First-principles data

With G₀W₀@r²SCAN, we obtain for CaGa4O7 in C2/c a calculated E$_g$^QP (G₀W₀) of 5.37 eV. Calculations on tetragonal Mn$_5$SiB$_2$ (110) in I4/mcm with r2SCAN yield an E$_{surf}$ of 2.42 J m-2. Calculations on hexagonal Sc$_2$MgHf in P$\bar{6}$m2 with r2SCAN yield a ρ of 5.08 g/cc, an energy above the convex hull of competing phases of 55 meV atom⁻¹, an E$_{coh}$ per atom of 4.00 eV atom⁻¹ and a density of states at the Fermi energy of 1.09 per eV per atom. Calculations on cubic Al$_{31}$Bi in Pm$\bar{3}$m with r2SCAN yield a mean atomic volume of 16.6 Å3/atom. Calculations on a neutral Rh monovacancy in monoclinic RhSnS in P2$_1$/c (rhodium-rich environment) with r2SCAN yield a formation energy E$_f$ of 2.86 eV. With r2SCAN, we obtain for L12 DyAl$_3$ a ΔH$_f$ of -0.46 eV atom⁻¹. With r²SCAN with the RPA's correction, we obtain for a neutral N monovacancy in rhombohedral ScHfN$_2$ in R$\bar{3}$m a V_N formation energy (RPA-corrected) of 4.33 eV. Calculations on La2CdSe4 in Fd-3m with r²SCAN+rVV10 yield a magnetic moment per atom of 0.00 μ_B/atom. Calculations on orthorhombic KMgCl$_3$ with r²SCAN+rVV10 yield a ΔH$_f$ of -2.28 eV atom⁻¹. Calculations on tetragonal TlCu$_4$S$_3$ in P4/mmm with r2SCAN yield a ρ of 6.58 g/cc, an energy above the convex hull of competing phases of 6 meV atom⁻¹, an E$_{coh}$ per atom of 3.62 eV atom⁻¹ and a density of states at the Fermi energy of 0.45 per eV per atom. With r2SCAN, we obtain for cubic Hf$_3$Al$_2$N in P4$_1$32 (remark: the magnetic order is undecided) a magnetic moment per atom of 0.07 μ_B/atom. With r2SCAN, we obtain for B19 MoRh (001) an E$_{vac}$ − E$_F$ of 4.81 eV. Calculations on monoclinic ZrNb$_5$C$_4$ in C2/m with LDA yield a mean atomic volume of 13.0 Å3/atom. With learned potential, on a structure that it relaxed and DFT didn't, we obtain for orthorhombic ScPtGe (101) in Pnma (slab: large) a ΔE_H* (MLFF energy and relaxation, not DFT-relaxed) of -0.46 eV, a MLIP adsorption energy of CH$_3$ at the MLIP-relaxed geometry, without DFT relaxation of 0.29 eV and a MLIP-predicted ΔE_H* − ΔE_CH$_3$* on a structure relaxed with the MLIP only of -0.76 eV. Calculations on monoclinic ordered Hg$_{0.4}$Cd$_{0.4}$Zn$_{0.2}$Se in C2 with HSE06 yield a calculated band gap of 0.90 eV. Calculations on C15 LaMg2 in Fd-3m with r2SCAN yield a ΔH$_f$ of -0.15 eV atom⁻¹.